Formula	Case	Theory	Remark	Charge-state transition level (0/2-) under the CBM [eV]	Charge-state transition level (0/-) under the CBM [eV]	Charge-state transition level (-/2-) under the CBM [eV]
interstitial O$_{2}$ molecule in InGaZnO$_{4}$ (amorphous, 3 K/ps cooling)	site next to a void, relaxing at q = 0 to triplet O$_{2}$ with no O–metal bonds	r2SCAN	a learned potential made the glass; not checked against measurements, and a related check on crystals missed; one site in one model; includes a lasting rearrangement of the glass	0.07	0.17	-0.04